Calculated properties

With optB88-vdW//rev-vdW-DF2, we obtain for CH3CH(CH3)OH* dissociation to CH3CH(CH3)O* and H* on Ru(0001) with 1.9 preadsorbed methylcyclopentadienyl groups per nm² (supercell area of 1.59 nm²) (remark: the same calculation in rev-vdW-DF2 missed its lab check on clean surfaces' barriers) an activation barrier from the adsorbed reactant of 0.63 eV. Calculations on the reaction Ti(CH3)2Cp2* → Ti(cyclo[CCHCHCHCH])(CH3)2(Cp)* + H* on Si/Ti-terminated Ti5Si3(0001) with RPBE//rev-vdW-DF2 (remark: the program warned about an electronic state; the barrier may be too low, as DFT didn't follow the whole path) yield an activation barrier from the adsorbed reactant of 0.74 eV and an energy of the transition state relative to the gas-phase reactant of 0.59 eV. With RPBE//rev-vdW-DF2, we obtain for the SiH2Cl–H bond-breaking step SiH3Cl* → SiH2Cl* + H* on Si-terminated NiSi2(111) with 1.7 PF3 nm⁻² preadsorbed (supercell area of 1.15 nm²) (remark: the reactant is unbound in this method, so this means little) an activation barrier from the adsorbed reactant of 0.75 eV. Calculations on the reaction Al(CH2CHCH2)(N(CH3)2)2* → Al(N(CH3)2)2* + CH2CHCH2* on Al-terminated Ni2Al3(10-11) with r2SCAN+rVV10//rev-vdW-DF2 (remark: the same calculation in rev-vdW-DF2 missed its lab check; the barrier may be too low, as DFT didn't follow the whole path; the barrier may be far too high, as the path may not begin at the reactant's lowest pose) yield an activation barrier from the adsorbed reactant of 0.69 eV and an energy of the transition state relative to the gas-phase reactant of -3.02 eV. With r2SCAN+rVV10//rev-vdW-DF2, we obtain for dissociation of adsorbed CH3N(CH2)CH2 into adsorbed CH3NCH2 and CH2 on the (101) surface of θ-CuAl2, Al/Cu-terminated (remark: the same calculation in rev-vdW-DF2 missed its lab check) an activation barrier from the adsorbed reactant of 1.05 eV. Calculations on the reaction Ta(CH3O)4(NH2)* → Ta(CH3O)4(NH)* + H* on N-terminated ε-TaN(10-11) with rev-vdW-DF2 (remark: this method missed its lab check; a bond is so stretched that an adsorbate may be little more than its pieces) yield an activation barrier from the adsorbed reactant of 1.18 eV. With rev-vdW-DF2, we obtain for SiH2Br_ad → SiHBr_ad + H_ad on the (010) facet of ScSi terminated by both Sc and Si (axis lengths c < a < b) (remark: this method missed its lab check; a bond is so stretched that an adsorbate may be little more than its pieces; the saddle has no imaginary mode on a rigid slab; the top lies below the separated reactants or products) an activation barrier from the adsorbed reactant of 0.58 eV. With rev-vdW-DF2, we obtain for the reaction Al(CH3)2Cl* → Al(CH3)Cl* + CH3* on Al/Sc-terminated Al3Sc(111) precovered with 7.7 Br per nm² (1.16 nm² cell) (remark: this method missed its lab check on clean surfaces' barriers) an activation barrier from the adsorbed reactant of 1.82 eV and an energy of the transition state relative to the gas-phase reactant of 1.33 eV. Calculations on the reaction Ir(CH2CHCHCH2)(Cp)* → Ir(Cp)* + CH2CHCHCH2* on Ir(100) with optB88-vdW//rev-vdW-DF2 (remark: the same calculation in rev-vdW-DF2 missed its lab check; the path may rise further; only an estimate, as no saddle converged) yield an activation barrier from the adsorbed reactant of 1.67 eV and an energy of the transition state relative to the gas-phase reactant of 0.23 eV. Calculations on HCl* dissociation to Cl* + H* on Cl-precovered (11.4 nm⁻²) Al-terminated Al3Ti(110) (supercell area of 1.4 nm²) with rev-vdW-DF2 (remark: this method missed its lab check on clean surfaces' barriers; the surface itself rearranges; the layer rearranges into a lower form than its reference; an adsorbed state may be short-lived; the layer has a lower arrangement that the search missed; counts from the reactant's rearranged layer; the top may be too high, as its layer is in a higher form than the reactant's; may include a further rebuilding of the surface) yield an activation barrier from the adsorbed reactant of 0.50 eV and a reverse activation barrier from the separately adsorbed products of 1.23 eV. With rev-vdW-DF2, we obtain for the reaction SiClCH3* → SiCH3* + Cl* on Mo/Si-terminated tetragonal MoSi2(110) (remark: this method missed its lab check) an activation barrier from the adsorbed reactant of 0.01 eV. With RPBE//rev-vdW-DF2, we obtain for the reaction AlCpCl2* → AlCl2* + (Cp)* on Al-terminated D023-ZrAl3(110) an activation barrier from the adsorbed reactant of 0.31 eV and an energy of the transition state relative to the gas-phase reactant of -0.77 eV. With rev-vdW-DF2, we obtain for the bond-breaking step that turns adsorbed COOH into adsorbed CO2 plus hydrogen adatom on Hf/N-terminated HfN(100) (remark: this method missed its lab check) an activation barrier from the adsorbed reactant of 1.09 eV. Calculations on CH3OH* → CH3* + OH* on CH2CHCHCH2-precovered Mo(110) (1.8 CH2CHCHCH2/nm²) (supercell area of 1.12 nm²) with optB88-vdW//rev-vdW-DF2 (remark: the same calculation in rev-vdW-DF2 missed its lab check on clean surfaces' barriers; the layer has a lower arrangement that the search missed) yield an activation barrier from the adsorbed reactant of 0.94 eV, a reverse activation barrier from the separately adsorbed products of 2.80 eV and an energy of the transition state less that on the clean surface, both relative to the gas of 0.03 eV. Calculations on the elementary step CH3NH2* + * → CH3NH* + H* on Pt(111) with rev-vdW-DF2 (remark: this method missed its lab check) yield an activation barrier from the adsorbed reactant of 1.32 eV and an energy of the transition state relative to the gas-phase reactant of -0.12 eV. Calculations on the AlH(CH3)2Cl* → AlH(CH3)2* + Cl* step on a η2-CuAl(001) slab with Al/Cu termination, Miller indices referred to axes b < c < a with optB88-vdW//rev-vdW-DF2 (remark: the same calculation in rev-vdW-DF2 missed its lab check) yield an activation barrier from the adsorbed reactant of 0.33 eV.